AlN (space group R3m), carbon incorporated on the nitrogen sublattice (site 2 of 5), 1 in 35 by r²SCAN → substitutional energy 5.00 eV